Formula & System & Method & Remark & Result \\
\hline
vacuum-separated Hf0.5Zr0.5O2 (111) slab containing 3 cation layers and constructed from the monoclinic structure (space group P21/c) & Hf and Zr in alternate planes, with 4 H2O taken up on each face per 49 Å² cell & r2SCAN+rVV10 & not checked against measurements; sensitive to the arrangement of H & effective coordination number (ECN) in cation layer 1, counting from the face with higher E_vac 6.6; effective coordination number (ECN) in cation layer 2, counting from the face with higher E_vac 6.6; effective coordination number (ECN) in cation layer 3, counting from the face with higher E_vac 6.7 \\
a free-standing (001) film of 3 cation layers cut from polar orthorhombic (Pca21) HfO2 & polar axis c, bare & r2SCAN+rVV10 & not checked against measurements; it may have no barrier to the lower form; only metastable & ECoN in cation layer 1 (numbered from the positive face of the polarization) 4.7; ECoN in cation layer 2 (numbered from the positive face of the polarization) 6.1; ECoN in cation layer 3 (numbered from the positive face of the polarization) 5.1 \\
freestanding TiO2 thin film with (110) surfaces and 4 cation layers derived from the orthorhombic α-PbO2-type structure (Pbcn) & indexed on a 4.5 × 5.5 × 4.9 Å cell, bare & r2SCAN+rVV10 & not checked against measurements & effective coordination number in cation layer 1 from the surface, averaged over both faces 5.1; effective coordination number in cation layer 2 from the surface, averaged over both faces 5.7 \\
free-standing fluorite-type CeO2 (Fm-3m) nanosheet with (110) faces and 8 cation layers & with 2 × (O replaced by NH) on each face per 42 Å² cell & r2SCAN+rVV10 & not checked against measurements & effective coordination number in cation layer 1 from the surface, averaged over both faces 6.0; effective coordination number in cation layer 2 from the surface, averaged over both faces 7.9; effective coordination number in cation layer 3 from the surface, averaged over both faces 8.0; effective coordination number in cation layer 4 from the surface, averaged over both faces 8.0 \\
polar o-phase (Pca21) ZrO2 (111) film with 10 layers of metal ions and vacuum on both sides & polar axis c, bare & r2SCAN+rVV10 & not checked against measurements & ECoN in cation layer 1 (numbered from the positive face of the polarization) 5.4; ECoN in cation layer 2 (numbered from the positive face of the polarization) 6.7; ECoN in cation layer 3 (numbered from the positive face of the polarization) 6.6; ECoN in cation layer 4 (numbered from the positive face of the polarization) 6.5; ECoN in cation layer 5 (numbered from the positive face of the polarization) 6.5; ECoN in cation layer 6 (numbered from the positive face of the polarization) 6.5 \\
a free-standing (210) film of 16 cation layers cut from rock salt (Fm-3m) MgO & 2×1 cell, with 4 H2O taken up on each face per 39 Å² cell & r2SCAN+rVV10 & not checked against measurements & effective coordination number in cation layer 1 from the surface, averaged over both faces 5.9; effective coordination number in cation layer 2 from the surface, averaged over both faces 5.9; effective coordination number in cation layer 3 from the surface, averaged over both faces 6.0; effective coordination number in cation layer 4 from the surface, averaged over both faces 6.0; effective coordination number in cation layer 5 from the surface, averaged over both faces 6.0; effective coordination number in cation layer 6 from the surface, averaged over both faces 6.0 \\
freestanding corundum-type Al2O3 (α phase, R-3c) nanosheet with (0001) faces and a thickness of 8 cation layers & indexed on a 4.8 × 4.8 × 13.0 Å cell, with 1 H2O taken up on each face per 20 Å² cell & r2SCAN+rVV10 & not checked against measurements & effective coordination number in cation layer 1 from the surface, averaged over both faces 4.8; effective coordination number in cation layer 2 from the surface, averaged over both faces 5.8; effective coordination number in cation layer 3 from the surface, averaged over both faces 5.8; effective coordination number in cation layer 4 from the surface, averaged over both faces 5.8 \\
free-standing wurtzite (P6_3mc) AlN(0001) slab with 6 cation layers & 2×2 cell, with 3 × (OH⁻ added on the positive face and H⁺ added on the negative face) per 33 Å² cell & r2SCAN+rVV10 & not checked against measurements & ECoN in cation layer 1 (numbered from the positive face of the polarization) 4.4; ECoN in cation layer 2 (numbered from the positive face of the polarization) 4.0; ECoN in cation layer 3 (numbered from the positive face of the polarization) 4.0; ECoN in cation layer 4 (numbered from the positive face of the polarization) 4.0; ECoN in cation layer 5 (numbered from the positive face of the polarization) 4.0; ECoN in cation layer 6 (numbered from the positive face of the polarization) 3.9 \\